Calculated properties

transition-state theory with Eckart tunneling on r2SCAN-D4//ωB97X-D3(BJ) gives the abstraction AlH(CH3)2(g) + Br(g) → AlH(CH2)(CH3)(g) + HBr(g) (remark: the pair may be trapped as a complex) a log10 of the high-pressure-limit rate constant (cm³ molecule⁻¹ s⁻¹) at 100 °C of -12.7, a log10 of the high-pressure-limit rate constant (cm³ molecule⁻¹ s⁻¹) at 200 °C of -12.2, a log10 of the high-pressure-limit rate constant (cm³ molecule⁻¹ s⁻¹) at 300 °C of -11.9 and a log10 of the high-pressure-limit rate constant (cm³ molecule⁻¹ s⁻¹) at 400 °C of -11.6.
PBEsol predicts that Br segregant at the Σ3 (111)[1-10] STGB in bcc Mo (one segregated atom for every 0.69 nm² of boundary) (remark: only its sign in r2SCAN was checked against measurements) has a Rice-Wang embrittlement energy per solute atom, signed negative for embrittlers and positive for cohesion enhancers, solute at its lowest-energy site on either fracture surface of -4.70 eV.
r²SCAN gives an O atom (bonded to 4 In; 3.50 Å from the defect) at an O vacancy (charge 0; the missing O was bonded to 4 In; nearest metals In at 1.7 Å, In at 2.3 Å, In at 2.6 Å, In at 2.7 Å and Ga at 2.9 Å) in amorphous indium gallium oxide with an atomic In:Ga ratio of 3:1 (remark: such values missed their lab check; a learned potential made the glass; it may ionize in a larger cell) a ¹⁷O quadrupole coupling constant (C_Q) of 1.00 MHz and an electric-field-gradient (EFG) asymmetry η of 0.08.
r2SCAN on HSE06 geometries gives a zirconium–oxygen defect pair (Zr(Hf)–O(i)) in monoclinic hafnium oxide (#14) (charge -1, spin 1/2, about C1 symmetry, nucleus: O with 2 Hf at 2.04 to 2.14 Å and 1 Zr at 2.06 Å, 2.52 Å from the atom with the most spin) (remark: this charge is never the stable one; in a test radical the isotropic part was over 25% off the all-electron value) a ¹⁷O isotropic hyperfine coupling constant of -9.64 MHz and a ¹⁷O anisotropic hfi parameter (A∥ − a)/2 of -6.53 MHz.
RPBE on rescaled r2SCAN geometries predicts that the C_i-H_i defect pair in Ru (ruthenium) (#194) (supercell of 96 sites, d(C–H) = 5.16 Å, no host neighbors in common, CN(C–Ru) = 6, CN(H–Ru) = 6) (remark: not checked against measurements) has a binding energy (positive for attraction) of -0.001 eV.
HISS + one-dimensional multiphonon theory with HSE06 coupling predicts that a zinc–chromium defect pair (Zn(Si)–Cr(i)) in silicon-I (net spin moment: 4 μB for charge 0, 5 μB for charge -1) (remark: the carrier changes its orbital on the way; depends on where the coupling is taken; such values missed their lab check badly, and real capture can be far faster) has a direct multiphonon-emission cross section for conduction-band electron capture at 300 K, q = 0 of 2.1e-17 cm².
r2SCAN molecular dynamics predicts that one impact of a neutral 4 eV Xe atom on bare Pt(111) (incident at 45° from the normal, on a line that passes 1.61 Å from Pt at the top and 0.84 Å from Pt at the top, slab at 0 K, depths below the host's highest atom, negative above it) (remark: one trajectory, not a mean) has a projectile kinetic energy E_k at time 1.3 fs of 4.06 eV, a projectile kinetic energy E_k at time 27.2 fs of 4.09 eV, a projectile kinetic energy E_k at time 53.7 fs of 4.12 eV, a projectile kinetic energy E_k at time 80.1 fs of 4.06 eV, a projectile kinetic energy E_k at time 107.1 fs of 3.67 eV and a projectile kinetic energy E_k at time 130.4 fs of 2.43 eV.
DD-PBE0 on HSE06 geometries predicts that a lanthanum–yttrium defect pair (La(Zr)–Y(Zr)) in HfZrO4 (HZO) (#7) (polar orthorhombic phase, Hf and Zr in alternate (001) planes, charge -1, spin 1/2, about C1 symmetry, nucleus: Y with 8 O at 2.14 to 2.92 Å, part of the defect, 2.23 Å from the atom with the most spin) (remark: this charge is never the stable one; the isotropic part lacks core polarization) has a ⁸⁹Y Fermi contact coupling a_iso of 7.57 MHz and a ⁸⁹Y dipolar hyperfine coupling constant T (A∥ = A_iso + 2T) of -0.48 MHz.
CCSD(T)//ωB97X-D3(BJ) predicts that the gas-phase dissociative electron attachment e⁻ + Co(MeCp)H → CoH + MeCp⁻ (remark: not checked against measurements; spin-contaminated) has a 0 K thermochemical threshold energy of 1.96 eV.
harmonic transition-state theory on r2SCAN+rVV10//rev-vdW-DF2 predicts that the reaction Rh(EtCp)(chd)* + O* → Rh(cyclo[C(CHCH3)CHCHCHCH])(chd)* + OH* on Rh(100) (chd: 1,3-cyclohexadiene) (remark: the same calculation in rev-vdW-DF2 missed its lab check on barriers; a bond is so stretched that an adsorbate may be little more than its pieces; an adsorbate's ring lies on the surface, and has nearly left its metal) has a log10 k_b (s⁻¹ per site, unit coverages) at 300 °C of -25.0.
r²SCAN gives an oxygen vacancy (V_O) in the vicinity of the β-Ga2O3(-201)/amorphous SiO2 interface (2.9 Å from interface 1 on the β-Ga2O3 side, 4-fold Ga-coordinated site) (remark: one site in one model; not converged with the cell's size; the same calculation in HSE06 missed its lab check) an effective correlation energy U_eff at charge state +1 of -0.81 eV and an effective correlation energy U_eff at charge state -1 of -0.96 eV.
optB88-vdW on rev-vdW-DF2 geometries predicts that an ordered monolayer of the phosphonic acid C11H25O4P (R-PO(OH)2 → RPO3H* + ½ H2, R = 11-hydroxyundecyl) on clean Ag(111) single-crystal surface (molecular coverage 4.63 nm⁻², 1 per periodic cell) (remark: not checked against measurements) has a ΔE_rxn per molecule (vs uncoated surface + gas, negative if favourable) of -2.55 eV.
HSE06 on r2SCAN geometries gives an O atom (bonded to 1 Ga and 3 Zn; 3.62 Å from the defect) at interstitial H (charge -1; as H on metal; nearest metals Zn at 1.8 Å, Zn at 1.8 Å, Zn at 2.6 Å, Zn at 2.8 Å and Zn at 2.8 Å) in amorphous Ga-Zn oxide (Ga:Zn = 1:5) (remark: such values missed their lab check; a learned potential made the glass; usually not the lowest form at this charge) a ¹⁷O quadrupole coupling constant (C_Q) of -3.34 MHz.
RPBE//r2SCAN+rVV10 gives the ligand transfer F* + HI → I* + HF, which hands I to a top Al atom (originally bonded to 5 F) on α-AlF3(01-12) at its fivefold site (1.92 nm² cell) (remark: r2SCAN+rVV10 missed its lab check on barriers; a lower path may exist; no saddle was found) a reaction barrier with respect to the adsorbed reactant of 0.89 eV.
rev-vdW-DF2 predicts that an ordered monolayer of the phosphonic acid C12H11O3P (R-PO(OH)2 → RPO3H* + H*, R = biphenyl-4-yl, H* on a surface anion) on bare (10-10)-oriented GaN surface (molecular coverage 4.06 nm⁻², 2 per periodic cell) (remark: this kind of calculation missed its lab check; such tilts were far too large; protons moved, so the layer isn't quite the equation's product) has an average tilt of the tails away from the perpendicular to the surface of 28 degrees.
r2SCAN molecular dynamics predicts that the recoil ejection of TiH from the surface of surface obtained by adding 1.4 H atoms per nm² to the bare (100) face of TiN (8.95 eV center-of-mass recoil of TiH along the outward normal, with its Ti atom 1.75 Å below the highest atom and 5 Ti-N bonds to the substrate, cell area 0.71 nm², T = 0 K, one trajectory) has a magnetic moment enclosed by the atom-centred spheres of the TiH at a simulation time of 119.8 fs of 2.06 Bohr magnetons and a magnetic moment enclosed by the atom-centred spheres of the TiH at a simulation time of 157.3 fs of 2.07 Bohr magnetons.
HSE06 gives an O atom (bonded to 2 Si at 1.62 to 1.64 Å with an angle of 140°; 4.1 Å from the defect's centre; 0.6 Å into the amorphous SiO2 from the interface) at a Si vacancy with added H (charge -1; 3.0 Å into the Si from the interface) in a stack of SiO2 on Si(001) (model 3) (remark: one small model of the interface; atoms move off their sites) a ground-state O partial charge from intrinsic atomic orbitals of -0.90 e.
r2SCAN ΔSCF on r2SCAN+rVV10 geometries predicts that a C atom (in C6H18N3Zr; bonded to 3 H and N; C-N 1.45 Å; one of 5 alike) of the adsorbed product of the step Zr(NMe2)4 → Zr(NMe2)3* + NMe2* on pristine p(2×2)-reconstructed Ge(100) with buckled dimers (θ = 0.78 nm⁻²) (remark: its lab check passed, but had no case like this; the product may have lower forms) has a C 1s BE (vs. E_vac of the adsorbate-free surface, one-point calibration to experiment) of 291.18 eV.
HSE06 ΔSCF on r2SCAN+rVV10 geometries predicts that a C atom (in C2H5Zn; bonded to 3 H and C) of the adsorbed product of the step ZnEt2 → ZnEt* + Et* on AlN(10-10) (clean surface) (θ = 1.08 nm⁻²) (remark: its lab check passed, but had no case like this; the product may have lower forms) has a C 1s BE (vs. E_vac of the adsorbate-free surface, one-point calibration to experiment) of 290.10 eV.
HSE06 on r2SCAN geometries predicts that an O atom (bonded to 2 Ga and 1 Zn; to 2 Ga and 2 Zn without the defect; 3.39 Å from the defect) at two interstitial H from a split H2 (charge 0; as one H on metal and a hydroxyl; the metals nearest to either H are Zn at 1.6 Å, Ga at 2.5 Å, Zn at 2.5 Å, Ga at 3.2 Å and In at 3.7 Å) in low-density amorphous InGaZnO4 (4.75 g/cm³) (remark: such values missed their lab check; a learned potential made the glass) has a ¹⁷O quadrupole coupling constant (C_Q) of 4.43 MHz.
r2SCAN+rVV10 predicts that vacancy-compensated Sr-doped ZrO2 in the antipolar Pbca structure, 6.25% Sr on cation sites, 3.12% V_O on O sites (in-plane cell vectors of the polar phase's (111) plane scaled by +2% biaxial strain, own orientation of lowest energy, one special quasi-random Zr30Sr2O62 cell) has a cell volume divided by the number of cation sites of 35.09 Å³ and a (σ_xx + σ_yy)/2 with z along the plane normal, tensile positive of 6.0 GPa.
optB88-vdW//rev-vdW-DF2 gives SiCl4 adsorbed on Si-terminated PtSi(011) (axes b < a < c) precovered with 17.7 Pt per nm² (supercell area of 1.58 nm²) (remark: the same calculation in rev-vdW-DF2 missed its lab check on clean surfaces) a surface binding energy of the adsorbate, E_b (negative if bound) of -0.74 eV.
rev-vdW-DF2 predicts that the reaction CH2CHNCH* → CHCHNCH* + H* on Al-terminated NiAl(100) (remark: not checked against measurements) has a reaction energy E_rxn, non-interacting separate adsorbates of -0.27 eV.
transition-state theory on RPBE//r2SCAN+rVV10 gives the reaction O-Sb(NMe2)2* + H2S → O-Sb(NMe2)(SH)* + HNMe2 (co-reactant's ligand exchange; following O-H* + Sb(NMe2)3 → O-Sb(NMe2)2* + HNMe2; the grafted Sb is bonded to one O of the surface) on silanol-terminated SiO2(101) in the α-cristobalite structure, α_OH = 4.9 OH/nm² (single silanols only) (1.63 nm² supercell) (remark: r2SCAN+rVV10 missed its lab check on barriers) a base-10 logarithm of the per-site rate (s⁻¹, per free site) of barrier crossing from the gas at 1 Torr and 100 °C of -2.7, a base-10 logarithm of the per-site rate (s⁻¹, per free site) of barrier crossing from the gas at 1 Torr and 200 °C of -1.8, a base-10 logarithm of the per-site rate (s⁻¹, per free site) of barrier crossing from the gas at 1 Torr and 300 °C of -1.1 and a base-10 logarithm of the per-site rate (s⁻¹, per free site) of barrier crossing from the gas at 1 Torr and 400 °C of -0.7.
r2SCAN+rVV10 predicts that a shorted MIM structure with nickel-terminated NiAl(001) plates and a (001)-oriented P4mm PbZr0.5Ti0.5O3 insulator (17 cation planes thick, ending in PbO, ordered alloy, CsCl-type NiAl strained to fit the film, abrupt single-domain model, planes counted from the interface that the polarization points away from) (remark: not checked against measurements) has an out-of-plane polar offset Δz(cation–anion) at cation plane 13 of 0.45 Å, an out-of-plane polar offset Δz(cation–anion) at cation plane 14 of 0.34 Å, an out-of-plane polar offset Δz(cation–anion) at cation plane 15 of 0.43 Å, an out-of-plane polar offset Δz(cation–anion) at cation plane 16 of 0.36 Å and an out-of-plane polar offset Δz(cation–anion) at cation plane 17 of 0.24 Å.
r²SCAN predicts that an O atom (bonded to 3 Ga at 1.83 to 1.94 Å) in amorphous In-Ga oxide (In:Ga = 1:5) (defect-free, quenched sample 8) (remark: such values missed their lab check; a learned potential made the glass) has a ¹⁷O quadrupole coupling constant (C_Q) of 4.40 MHz and an electric-field-gradient (EFG) asymmetry η of 0.57.
r²SCAN gives an O atom (bonded to 1 In and 2 Ga at 1.83 to 2.20 Å) in amorphous indium gallium oxide with an atomic In:Ga ratio of 1:2 (no defects, quench #4) (remark: such values missed their lab check; a learned potential made the glass) a ¹⁷O quadrupole coupling constant (C_Q) of 4.33 MHz and an electric-field-gradient (EFG) asymmetry η of 0.79.
r²SCAN predicts that As substituting for Si at the coincidence NiSi2–α-quartz interface (Si-terminated NiSi2(111), O-terminated SiO2(0001)) (substituting on the most compressed Si site, one solute atom per 0.88 nm², matched at 7:4 surface cells, rotated by 19.1°, SiO2 strained by 2.4% and 2.4%) (remark: not checked against measurements; an idealized interface, with no sites tried inside the SiO2; the partner has distorted) has an E_seg relative to a substitutional site in bulk NiSi2 (negative if bound) of 2.17 eV.
HSE06 gives bismuth substituting for magnesium in rutile magnesium fluoride (remark: spin-orbit coupling matters here, and is left out; a charge may not be stable; the carriers may be the host's own; the host's gap may be too narrow) a charge-state transition level (+3/+2) referenced to the VBM of 0.06 eV and a charge-state transition level (+3/+2) under the CBM of 9.41 eV.
r2SCAN+rVV10 predicts that the etch step (*NH)(*O)SiF2 + HF(g) + H2O(g) → (*NH)SiF3 + *OH + H2O(g) (HF breaking the Si-O back bond, with H2O as the proton's relay; once the site has reacted with 1 HF) on a-Si2N2O slab carrying 1.7 NH2, 3.4 OH and 3.4 NH per nm² of surface (at the Si initially bonded to F at 1.58 and 1.60 Å, O at 1.62 Å and N at 1.68 Å, breaking its 1.62 Å bond, 1.18 nm² cell) (remark: this method missed its lab check on barriers; a higher saddle may lie on the way; a lower path may exist; its edge-sharing tetrahedra may be unusually reactive; one patch of a glass that a learned potential made; one site of one small amorphous model; the saddle covers only a later part of the step; the surface is metastable, as it has a lower form) has a reaction barrier measured from the adsorbed initial state of 3.02 eV and an energy of the transition state with respect to the infinitely separated reactants of 1.30 eV.
r2SCAN molecular dynamics gives one impact of a neutral 50 eV Ar atom on restructured form of amorphous Al2O3 with F (incidence ⊥ surface, Al 0.41 Å off the incident axis at depth 1.6 Å, O 1.94 Å off it at depth 0.8 Å, slab T = 0 K, depth from the top host atom (+ below, − above)) (remark: one trajectory, not a mean; a learned potential made the glass) a projectile kinetic energy E_k at time 32.6 fs of 2.57 eV, a projectile kinetic energy E_k at time 50.4 fs of 2.23 eV, a projectile kinetic energy E_k at time 151 fs of 1.16 eV, a projectile kinetic energy E_k at time 210 fs of 2.86 eV, a projectile kinetic energy E_k at time 261.6 fs of 2.83 eV and a projectile kinetic energy E_k at time 314.4 fs of 2.81 eV.
r2SCAN on HSE06 geometries predicts that In on Ga's site next to interstitial O in beta-Ga2O3 (C2/m) (charge -1, spin 1/2, on the Ga site with 6 O at a mean 2.00 Å, about C1 symmetry, nucleus: O with 3 Ga at 1.86 to 1.92 Å, 2.15 Å from the atom with the most spin) (remark: this charge is never the stable one) has a ¹⁷O quadrupolar coupling constant C_Q of 3.56 MHz and a net spin within the atom's Voronoi cell of 0.180 electrons.